## hydroxylated tetragonal SrTiO3(001) surface with SrO termination in reconstructed form, carrying OH that bridge two Sr and lattice OH, after 6.6 HCl per nm² have adsorbed, cell area 1.21 nm²
RPBE//r2SCAN+rVV10 results
remark: a rebuilt layer, which a real surface needn't reach
vacuum potential energy step change from the unmodified surface, relative to the deep-slab potential: 2.08 eV

## 4H-SiC (P63mc) with Zn on 6.25% of the Si sites (3.0×10²¹ cm⁻³), periodic array of neutral dopants, site beside 4 C (hexagonal), at the undoped r2SCAN lattice, site symmetry 3m, no spin-orbit coupling
LAK on r2SCAN geometries results
remark: not checked against measurements; another form is close in energy, and other methods may prefer it; its carriers are neither clearly free nor bound; the valence band edge is ill-defined
computed mean energy of the majority-spin in-gap impurity band above the valence band maximum: 0.31 eV
computed offset from the valence band maximum to the bottom of the majority-spin in-gap dopant band: -0.16 eV
computed highest energy of the dopant-induced gap band in the majority spin channel with respect to the VBM: 0.67 eV
filling fraction of the dopant-induced majority-spin band in the gap: 38 %
Zn character of the majority-spin in-gap impurity band: 19 %
proportion of the impurity-induced majority-spin gap states on the zinc atom's nearest neighbours: 55 %

## one adsorbed chromium atom at a step with a triangular microfacet (B type) on the (111) surface of silver
DFT-PBEsol results
remark: the same calculation in r2SCAN+rVV10 missed its lab check on metal adatoms
E_ads at the step foot (vs. free atom, negative = bound): -2.774 eV

## amorphous In-Ga-O with In:Ga = 1:1, Ga atom (bonded to 5 O; 2.65 Å from the defect) at interstitial H (charge -1; as a hydroxyl; nearest metals Ga at 2.3 Å, Ga at 2.6 Å, In at 2.6 Å, Ga at 2.6 Å and In at 2.7 Å)
LAK on r2SCAN geometries results
remark: such values missed their lab check; a learned potential made the glass; metals trap two of the electrons, and in HSE06 such forms are almost never as stable as charge +1; includes a lasting rearrangement of the glass
C_Q(⁷¹Ga): 12.5 MHz

## InAs (F-43m) with Pb replacing 1.56% of the In atoms (2.8×10²⁰ cm⁻³), ordered neutral dopants, r2SCAN+rVV10 lattice parameters of the pristine host, spin-orbit coupling neglected
TASK on r2SCAN geometries results
remark: not checked against measurements; dopant states pin the Fermi level, so the carrier count is an estimate
doping-induced shift of the lowest sublevel of the split conduction band edge (majority spin): -0.208 eV
majority-spin spectral weight of the lowest CBM sublevel: 68 %
doping-induced shift of the second-lowest sublevel of the split conduction band edge (majority spin): 0.310 eV
SW of the second-lowest conduction-band-edge sublevel, majority spin: 31 %

## OH-terminated amorphous HfO2 (6.7 OH nm⁻²), surface O atom (bonded to H and Hf, and to Ta of the adsorbate; donating an H bond to O; 1.7 Å below the adsorbate-free surface's top heavy atom) beside the adsorbed product of the step O-H* + TaCl5 → O-TaCl4* + HCl, coverage 0.84 × 10¹⁴ cm⁻²
r2SCAN on r2SCAN+rVV10 geometries results
remark: one small patch, and a learned potential made the glass; the product may have lower forms
ground-state q_Bader(O): -1.33 e
O Bader charge (core-hole state, incl. hole charge): -0.89 e

## V_Si near the SiO2/Si(111) interface, 0.7 Å deep in the Si from interface 2, site with 1 O and 3 Si bonds
DFT-HSE06 results
remark: one site in one model; the defect moves or rebonds away from this site
net spin polarization N↑ − N↓ in charge state +2: 0.00 μB
shortest O-Si distance across the vacancy in charge state +2: 1.71 Å

## hydroxylated α-Al2O3(0001) slab carrying 15.3 bridging OH groups per square nanometer of surface, surface O atom (bonded to Al, and to W of the adsorbate; 0.7 Å above the adsorbate-free surface's top heavy atom) beside the adsorbed product of the step O-H* + WCl5 → O-WCl4* + HCl, coverage 0.73 × 10¹⁴ cm⁻²
r2SCAN+rVV10 results
remark: the product may have lower forms
O-Al bond distance: 2.11 Å
O–W bond length to the adsorbate: 1.72 Å

## amorphous In-Zn oxide (In:Zn = 1:2), In atom (bonded to 5 O at 2.08 to 2.25 Å), defect-free, quenched sample 5
LAK on r2SCAN geometries results
remark: such values missed their lab check, which had only other elements; a learned potential made the glass
¹¹⁵In NQCC (C_Q): 243 MHz

## GaN(10-10) passivated by one OH on each outermost Ga and one H on each outermost N, with 6.1 HCl per nm² adsorbed, removal of one surface atom as GaCl3(g), cell area 0.99 nm²
r2SCAN+rVV10 results
remark: not checked against measurements; a rebuilt layer, which a real surface needn't reach; an upper bound
energy cost of removal at the easiest site found, with any ligands abstracted from the surface: 1.94 eV

## diamond(111), with one H on each top C atom, after adsorbing 2.3 H per nm², cell area 0.88 nm²
HSE06//r2SCAN+rVV10 results
remark: a rebuilt layer, which a real surface needn't reach; r2SCAN+rVV10 missed its lab check on level shifts
vacuum potential energy step change from the unmodified surface, relative to the deep-slab potential: -0.10 eV

## silicon, Pt-Li pair (Pt_Si–Li_i), charge -1, spin 1, about Cs symmetry, nucleus: Si with 4 Si at 2.35 to 2.37 Å, 3.72 Å from the atom with the most spin, mean of 2 alike
PBEsol on HSE06 geometries results
remark: the ground state is unsure; sensitive to the k-mesh
spin-up minus spin-down electron count in the atom's Voronoi cell: 0.033 electrons

## the gas-phase ligand exchange WO2Cl2 + AlH(CH3)2 → WH(O)2Cl + Al(CH3)2Cl
transition-state theory with Eckart tunneling on PW6B95-D3(BJ)//ωB97X-D3(BJ) results
remark: not checked against measurements; in ωB97M-V at 300 °C it's limited by collisions, so only an upper bound; overstated, as the saddle lies below the reactants
log10 k at 100 °C (high-pressure limit, k in cm³ molecule⁻¹ s⁻¹): -9.5
log10 k at 200 °C (high-pressure limit, k in cm³ molecule⁻¹ s⁻¹): -9.4
log10 k at 300 °C (high-pressure limit, k in cm³ molecule⁻¹ s⁻¹): -9.4
log10 k at 400 °C (high-pressure limit, k in cm³ molecule⁻¹ s⁻¹): -9.6

## alpha-quartz silica [P3221], Ge-vacancy pair (Ge_Si–Va_O), net spin moment: 0 μB for charge +2, 1 μB for charge +1
HISS results
remark: one charge is never the lowest (negative U); an unsure charge correction; such values missed their lab check
vertical emission energy for radiative capture of an electron by the defect in charge state +2: 2.61 eV
vertical absorption energy for exciting an electron from the defect at charge +1 to the conduction band: 8.30 eV
E_em^vert (h⁺ capture, initial q = +1): 0.67 eV
vertical valence-band-to-defect transition energy, initial charge +2: 6.36 eV

## ordered Ga0.5Al0.5Sb [P-4m2], Ni on the Ga site, chemically ordered alloy, growth conditions giving the lowest formation energy, Δμ(Ni) = -0.86 eV, Δμ(Ga) = -0.41 eV with respect to elemental Ni and Ga
r2SCAN+rVV10 with HSE06 band edges results
remark: not checked against measurements
defect formation energy of the 0 charge state for E_F at the valence band edge: 2.09 eV
defect formation energy of the -1 charge state for E_F at the valence band edge: 2.50 eV
defect formation energy of the -2 charge state for E_F at the valence band edge: 3.51 eV
formation energy with the Fermi level at midgap: 1.95 eV

## pristine Mo(110), band of the symmetric C-H stretch of CH3 bonded to Ga (one mode per cell) at the reacting site after the step GaMe3 → GaMe2* + Me*, simulation cell of 1.1 nm²
rev-vdW-DF2 results
remark: the product may have lower forms
bond length averaged over the stretching bonds: 1.101 Å

## gas-phase formation of MoHBr3 and SiBr(CH3)3 from MoBr4 and SiH(CH3)3 via ligand exchange
transition-state theory with Eckart tunneling on PBE0-D3(BJ)//ωB97X-D3(BJ) results
remark: not checked against measurements
log10 k at 100 °C (high-pressure limit, k in cm³ molecule⁻¹ s⁻¹): -23.0
log10 k at 200 °C (high-pressure limit, k in cm³ molecule⁻¹ s⁻¹): -21.3
log10 k at 300 °C (high-pressure limit, k in cm³ molecule⁻¹ s⁻¹): -20.1
log10 k at 400 °C (high-pressure limit, k in cm³ molecule⁻¹ s⁻¹): -19.2

## gas-phase abstraction Al(CH3CH(CH3)O)(CH3)2 + CF3 → Al(CH3CH(CH3)O)(CH2)(CH3) + CHF3
ωB97M-V//ωB97X-D3(BJ) results
Eckart-barrier tunneling enhancement factor at the highest saddle point at 100 °C: 6
Eckart-barrier tunneling enhancement factor at the highest saddle point at 200 °C: 3
Eckart-barrier tunneling enhancement factor at the highest saddle point at 300 °C: 2.2
Eckart-barrier tunneling enhancement factor at the highest saddle point at 400 °C: 1.8

## amorphous-phase InGaZnO4, O atom (bonded to 3 In and 1 Zn; 2.83 Å from the defect) at an O vacancy holding one H (charge -1; as H on metal; the missing O was bonded to 2 In and 2 Zn; nearest metals Zn at 1.8 Å, Zn at 2.0 Å, In at 2.1 Å, In at 2.6 Å and Zn at 3.8 Å)
DFT-r2SCAN results
remark: not checked against measurements; a learned potential made the glass; it may ionize in a larger cell; metals trap two of the electrons, and in HSE06 such forms are almost never as stable as charge +1; without the cell's charged background, about 0.2 eV higher per unit of positive charge; with the core hole its sign may differ
initial-state O 1s core-level binding energy shift relative to the O average in the defect-free film: -0.14 eV
defect-induced initial-state shift in the O 1s binding energy of the same atom: 0.35 eV

## single Au atom inserted into an amorphous SiCN:H network with 39 at.% H, q = 0, average of the lowest-energy sites of the cells
DD-PBE0 on r2SCAN geometries results
remark: not checked against measurements; the glass is a bond-switching model; charge or spin leaves the guest in some cells
solution energy (atomic Au reference): -0.91 eV

## tungsten [Pm-3n], vacancy-mediated migration of Cd, on the W sublattice, in a pair with one W vacancy
DFT-r2SCAN results
Q_B(Cd, TS) from Bader charge analysis: -0.17 e
transition-state cadmium magnetic moment: 0 μB
relaxation volume ΔV_rel at the transition state: -2.2 Å^3
d_min(Cd-W) at the TS: 2.62 Å

## vitreous Hf2Si2O5N2, reaction Si-N + HCl → Si-Cl + H-N of one molecule with one Si-N bond, one site chosen for a low TS energy: bond length 1.75 Å, Si under attack bound to 2 O and 2 N, departing N bound to 3 Si at 110° and 120° from the bond
rev-vdW-DF2 on r2SCAN+rVV10 geometries results
remark: barely checked against measurements; a learned potential made the glass; other bonds change too; probably about 0.2 eV too low, to judge by coupled cluster on molecules; the search is unsure in glasses with a metal; the attacked bond doesn't fully break; a higher saddle may lie on the way
TS energy (relative to the isolated molecule and bare glass): 1.44 eV

## Ho-doped antipolar orthorhombic Pbca ZrO2 with 12.5% Ho on the cation sites and 3.12% charge-compensating O vacancies on the O sites, fully relaxed, single Zr28Ho4O62 SQS
HSE06 on r2SCAN+rVV10 geometries results
remark: not checked against measurements; 4f levels left out
computed band gap E_g (counting any defect levels): 5.22 eV

## reaction AlH3(N(CH3)3)* → AlH2(N(CH3)3)* + H* on Al-terminated θ-CuAl2(001) precovered with 2.2 hfac per nm², 1.83 nm² cell, hfac: hexafluoroacetylacetonate
r2SCAN+rVV10//rev-vdW-DF2 results
remark: the same calculation in rev-vdW-DF2 missed its lab check on clean surfaces' barriers; the layer has a lower arrangement that the search missed; counts from the reactant's rearranged layer; the top may be too high, as its layer is in a higher form than the reactant's; the search may have missed a lower arrangement of the layer; the clean surface's cell may differ in width
transition-state destabilization relative to the clean surface, both energies referenced to the gas (positive = less stable): -0.50 eV